Computed values

DD-RSH-CAM gives interstitial Li in GeAsSe [Pnna] (remark: this charge state isn't settled) a distance between Li and its nearest neighbor Se in the +1 charge state of 2.53 angstrom, a distance between Li and its nearest neighbor Se in the -1 charge state of 2.53 angstrom and a distance between Li and its nearest neighbor Se in the -2 charge state of 2.52 angstrom.